First-principles data

formula	space group	case	theory	remark	result	expt.
MgPd5Te	P4/mmm	-	r²SCAN	-	K0 135 GPa	-
(0001) rhombohedral Bi₁₀Te₃ surface	R3̄m	-	r²SCAN	-	WF 4.05 eV	-
Ca2Mg2As2O	C2/m	-	G0W0 from r2SCAN	-	fast impact-ionisation onset E_onset (electrons, G0W0) 5.26 eV; computed G0W0 band gap used for the impact ionization rates 2.55 eV; onset energy of fast impact ionization for holes (G0W0) 9.8 eV; G0W0 electron lifetime at 15 eV above the CBM 0.40 fs	-
Gd2H4S	R-3m	-	r²SCAN	-	shear modulus of elasticity 62 GPa; E-modulus 150 GPa	-
Cd5TeS4	I-4	-	r2SCAN+rVV10	-	shear modulus of elasticity 16 GPa; E-modulus 43 GPa	-
orthorhombic Ca₂CdP₂	Cmc2₁	-	HSE06	-	formation energy -1.01 eV per atom	-
monoclinic Cs₂SnSe₃	C2/m	-	HSE06	-	computed Eg^dir 2.80 eV	-
SrGa2O4	P63	-	r2SCANh	-	computed energy band gap 4.49 eV	SrGa2O4 (phase not stated): optical gap = 4.7 eV (optical absorption)
monoclinic BaBi₂	P2₁/m	-	r2SCAN+rVV10	-	magnetic moment per atom 0.00 μB/atom	-
tetragonal ZnGa₂GeN₄	I4̄2m	-	r2SCAN+rVV10	-	formation energy -0.55 eV per atom	-
Tl2TiS4	Pbca	-	r²SCAN	-	volumetric mass density 5.60 g/cm³; decomposition energy ΔEd (compound minus competing phases) 7 meV/atom; E_coh 3.82 eV per atom	-
PdSe2	C2/c	-	r²SCAN	-	formation energy -0.32 eV per atom	-
MgAl2S4	R-3m	(0001) surface	r2SCAN+rVV10	-	ionization potential 5.60 eV	-
double perovskite Ba2MnMoO6	Fm-3m	(331) surface	r2SCAN+U	may be polar	surface energy 1.08 J/m2	-
monoclinic AgGeSiP₃	Cm	-	r2SCANh	-	computed Eg^dir 0.48 eV; volumetric mass density 4.17 g/cm³; decomposition energy ΔEd (compound minus competing phases) 23 meV/atom	-
monoclinic GaAl₂N₃	Cm	-	r²SCAN	-	shear modulus of elasticity 126 GPa; E-modulus 313 GPa	-
monoclinic MgBi₂	C2/m	-	r2SCAN+rVV10	-	plasma frequency anisotropy ωp,mid/ωp,max along the principal axes 0.62; solar absorptance αs (flat surface) 32 %; T_vis (daylight, 200 nm thick film) 0.00 %; plasmonic figure of merit −ε′/ε″ at 555 nm 0.33; R(555 nm) 67 %; polarization contrast in reflectance at 555 nm 21 points	-
MgHg2CdTe4	I-4	(100) surface	r²SCAN	-	surface energy 0.41 J/m2	-
orthorhombic cesium tetrafluorobromate (CsBrF₄)	Immm	-	HSE06+D3	-	computed Eg^dir 5.36 eV; computed band gap with SOC 5.34 eV; volumetric mass density 4.08 g/cm³; decomposition energy ΔEd (compound minus competing phases) -67 meV/atom	-
monoclinic silicon ditelluride (SiTe₂)	C2/c	temperature: 600, bands: hse06, carriers: holes, doping: 19	AMSET without the carriers' screening of phonons (r2SCAN's bands fitted to HSE06's, without spin-orbit coupling)	-	AMSET hole drift mobility at T = 600 K 13 cm2/V·s; hole mobility μh at 600 K along the second-highest-mobility axis (AMSET) 12 cm2/V·s; relative contribution of polar optical phonons to hole scattering in the pure crystal at 600 K 83 %; hole POP scattering rate at 600 K (undoped crystal) 92.3 per ps; μp from AMSET at 600 K and 10¹⁹ holes/cm³ 9 cm2/V·s; AMSET-predicted p-type electrical conductivity at a carrier density of 10¹⁹ cm⁻³ and T = 600 K 15 S/cm	-
cubic Sc₃AlO	Pm3̄m	-	r²SCAN	-	shear modulus of elasticity 70 GPa; E-modulus 174 GPa	-
orthorhombic MgCd₂Se₂S	Cmc2₁	-	r2SCAN+rVV10	-	aa component of the lattice thermal conductivity tensor at 300 K (BTE with r2SCAN force constants) 3.89 W/m-K; phonon thermal conductivity along b at 300 K from r²SCAN Boltzmann transport calculations 4.09 W/m-K; c-axis phonon thermal conductivity κph at T = 300 K (Boltzmann transport equation, r²SCAN meta-GGA) 4.45 W/m-K; mean free path above which phonons carry half of the heat at 300 K (Boltzmann transport, r²SCAN) 149.2 nm; isotropic average of the lattice thermal conductivity tensor at 300 K without isotopic disorder (phonon Boltzmann equation, r2SCAN meta-GGA) 4.22 W/m-K; τ_4ph⁻¹/τ_tot⁻¹ for heat-carrying modes (r2SCAN-BTE, T = 300 K) 20.2 %	-
NbSiAs	P4/nmm	-	linear response in PBEsol	-	electron-phonon coupling constant 0.18	-
orthorhombic KGaSb₄	Pnma	-	phonons at Γ and the response to a field (r2SCAN)	-	static dielectric constant used in AMSET 13.6; effective polar optical phonon energy 14 meV	-